clean Cu$_2$O(111) surface, surface Cu atom (bonded to O, and to N of the adsorbate; 0.4 Å below the adsorbate-free surface's top heavy atom) beside reacted SiH2(NEt2)2 (split into C8H21N2Si (on Cu and O) and H (on Cu)), adsorbate coverage of 0.81 per nm²
functional: r2SCAN ΔSCF on r2SCAN+rVV10 geometries
remark: its lab check passed, but had no case like this; another termination may be more stable; the surface is metastable, as it has a lower form; includes a rearrangement of the slab; other products may be lower; less sure for a transition metal in a compound
core-level Cu 2p3/2 binding-energy shift (relative to the substrate's own line): 0.66 eV
initial-state part of the Cu 2p3/2 shift (relative to the substrate's own line): -0.02 eV
final-state (screening) part of the Cu 2p3/2 shift (relative to the substrate's own line): 0.68 eV